DFT results

Formula, Space group, System, Functional, Remark, Result
HfTaC2, P4/mmm, -, WC, -, DOS near EF (about ±0.2 eV) 0.270 states/eV per atom; mean Fermi velocity ⟨vF⟩ 7.975 10⁵ m/s
titanium mononitride, -, -, DFT-LDA, -, DOS near EF (about ±0.2 eV) 0.390 states/eV per atom; mean Fermi velocity ⟨vF⟩ 7.505 10⁵ m/s
SnGeSiS6, Cc, "(001) biaxial strain, ε = -3%", LAK, -, computed band gap Eg 2.39 eV
Y2PCl3, P4/mmm, -, DFT (PBE), -, DOS near EF (about ±0.2 eV) 0.222 states/eV per atom
Y2ScInN4, P2/m, -, DFT (PBEsol), -, volume per atom 13.1 Å^3/atom
ordered Zr0.5Hf0.5N, P4/mmm, at the lattice parameters of ZrTiN2, DFT (PBEsol), -, elastic constant C13 138.7 GPa; elastic constant C33 899.9 GPa; elastic constant C44 131.5 GPa; ν_VRH 0.276; longitudinal wave velocity of the polycrystalline aggregate 7.549 km s⁻¹; vt (polycrystal) 4.200 km s⁻¹
BiGaSeTe2, -, "2D sheet, at the lattice parameters of BiSbSeTe2", PBE0@PBE, -, computed band gap Eg 2.34 eV
Ru2NiCu, R3m, -, PET-OMat-S (machine-learned potential), without LO-TO splitting, top zone-centre optical mode 260 cm^-1